{"compound": "PtZnAg₇", "space_group": "Imm2", "method": "HSE06 hybrid DFT", "formation energy from the elements [eV atom⁻¹]": -0.06}
{"compound": "Ru₆CoRhAl₈", "space_group": "Cmmm", "method": "r2SCAN meta-GGA", "ρ_calc [g/cm3]": 7.843, "avg. NN distance r_NN [Å]": 2.548, "lattice parameter along the a axis [Å]": 5.919, "b lattice parameter [Å]": 11.90, "lattice constant c [Å]": 5.916, "Co–neighbour distance averaged over the 8 closest atoms [Å]": 2.536}
{"compound": "ZnV₂O₆", "space_group": "Amm2", "method": "DFT (PBEsol)", "remark": "doubtful", "hole conductivity effective mass (directional harmonic mean) [m_0]": 1.651}
{"compound": "(1 1 0)-oriented LiNbFeSn surface", "space_group": "F4̄3m", "system": "4.3 Å film", "method": "HSE06 hybrid DFT", "remark": "doubtful", "total magnetic moment per atom [μ_B/atom]": 0.58}
{"compound": "Pb₂TaRuO₆", "space_group": "R3̄", "method": "DFT (PBEsol)", "formation energy from the elements [eV atom⁻¹]": -1.68}
{"compound": "MgCd2Cl6", "system": "neutral Cl vacancy (next to 3 Cd) in a sheet, 27-atom cell, from the pure elements", "method": "r2SCAN meta-GGA", "ΔE_f [eV]": 3.70}
{"compound": "(1 0 0)-oriented La₃Co₂Si₂N₃ surface", "space_group": "I4/mmm", "system": "3.8 Å film", "method": "PBEsol+DMFT", "maximum dynamically screened moment of a d shell in the paramagnetic state [μ_B]": 0.097, "maximum instantaneous local moment of a d shell [μ_B]": 1.220}
{"compound": "(1 0 0)-oriented Na₅HCl₄ surface", "space_group": "I4/mmm", "system": "3.9 Å film", "method": "HISS", "remark": "doubtful: it includes the strain energy of another functional's geometry", "γ_surf [J/m2]": 0.28}